First-principles data

PET-MAD-S 1.6 (machine-learned potential) predicts that NaScAl₄ in Pm, monoclinic has a G_H of 23.89 GPa and a polycrystalline Young's modulus (Hill) of 63.48 GPa.
GFN1-xTB (tight binding) gives face-centered cubic Ru a G_H of 148.6 GPa, a polycrystalline Young's modulus (Hill) of 362.1 GPa, an elastic modulus C11 of 341.4 GPa, an elastic modulus C12 of 151.0 GPa, an elastic modulus C44 of 200.3 GPa and a Poisson's ratio (Hill) of 0.219. In experiments on Ru (P63/mmc), the shear modulus is 172.7 GPa and the Young's modulus is 411.88 GPa. In experiments on Ru (hcp, P63/mmc), the Poisson's ratio is 0.25 (298 K, annealed).